formula  symmetry  case  theory  isotropic ¹¹B hyperfine coupling constant [MHz]  axial part b of the boron-11 hyperfine tensor (where A∥ = a + 2b) [MHz]  e²qQ/h for ¹¹B [MHz]  net spin within the atom's Voronoi cell [electrons]
h-BN  P63/mmc  B on N's site next to Mg on B's site, at the measured lattice, charge +2, spin 1/2, about Cs symmetry, nucleus: B with 3 N at 1.43 to 1.54 Å, 2.45 Å from the atom with the most spin  DD-PBE0 on HSE06 geometries  8.34  -1.18  3.60  0.037